Calculated properties

formula  symmetry  case  functional  result
W2MoSi6  C222, #21  uniaxially strained by +1.5% along [100], zero transverse strain  PET-OMAD-S (machine-learned potential)  strain energy E_s 3.591 meV atom⁻¹; applied uniaxial stress (σ > 0 for tension) 5.663 GPa
InGaSeTe  Cm, #8  -  PET-OMAD-S+D3(BJ) (machine-learned potential)  Hill shear modulus 17.98 GPa; E_VRH 45.69 GPa; Poisson's ratio from the Hill-averaged bulk and shear moduli 0.271